Computed values

According to ωB97M-V/SMD//B3LYP-D4, the intermediate in the aqueous cleavage of the Si-H bond of Si(OH)3-H by HF2⁻ with NH4⁺ (3 further explicit waters, etchant at 1 mol/L, its parts already together, associative path; at this point: adduct) has a Si-H Wiberg bond order (bond to the leaving group) of 0.82, an intrinsic atomic orbital charge on the central Si of 1.67 e, an intrinsic atomic orbital charge on the leaving H of -0.25 e and a Si-F Wiberg bond order (new bond) of 0.44. At the ωB97M-V/SMD//B3LYP-D4 level, the intermediate in the aqueous cleavage of the Si-H bond of Si(SiH3)3-H (a cluster model of silicon) by water (4 further explicit waters, in pure water, associative path; at this point: adduct) shows a Si-H Wiberg bond order (bond to the leaving group) of 0.88, an intrinsic atomic orbital charge on the central Si of 0.38 e, an intrinsic atomic orbital charge on the leaving H of -0.16 e and a Si-O Wiberg bond order (new bond) of 0.37. According to ωB97M-V/SMD//B3LYP-D4, the second transition state in the aqueous oxidation of the Si-H bond of SiH(SiH3)2-H (a cluster model of silicon) by H2O2 (1 further explicit water, etchant at 1 mol/L, multistep oxidation; at this point: H-O forms, Si-H breaks and O-O breaks) has a Si-H Wiberg bond order (bond to the leaving group) of 0.74, an intrinsic atomic orbital charge on the central Si of 0.48 e and an intrinsic atomic orbital charge on the leaving H of -0.14 e. According to ωB97M-V/SMD//B3LYP-D4, the intermediate in the aqueous oxidation of the Si-H bond of Si(SiH3)3-H (a cluster model of silicon) by H2O2 (4 further explicit waters, etchant at 1 mol/L, multistep oxidation; at this point: adduct) has a Si-H Wiberg bond order (bond to the leaving group) of 0.90, an intrinsic atomic orbital charge on the central Si of 0.26 e, an intrinsic atomic orbital charge on the leaving H of -0.15 e and a Si-O Wiberg bond order (new bond) of 0.27. According to ωB97M-V/SMD//B3LYP-D4, the first transition state in the aqueous cleavage of the Si-H bond of SiH(SiH3)(OH)-H (a cluster model of silicon) by HF2⁻ (3 further explicit waters, etchant at 1 mol/L, associative path; at this point: Si-F forms) has a Si-H Wiberg bond order (bond to the leaving group) of 0.86, an intrinsic atomic orbital charge on the central Si of 0.88 e, an intrinsic atomic orbital charge on the leaving H of -0.23 e and a Si-F Wiberg bond order (forming bond) of 0.14.